DFT results

Compound & Case & Theory & Remark & TS energy relative to separated reactants [eV] \\
\hline
bare W(110) & reaction Ru(EtCp)2 → C14H17Ru* + H* (by C-H scission; Ru(EtCp)2 = bis(ethylcyclopentadienyl)ruthenium), 1.13 nm² cell & rev-vdW-DF2//r2SCAN+rVV10 & r2SCAN+rVV10 missed its lab check on barriers; crowded by its periodic images & -3.46 \\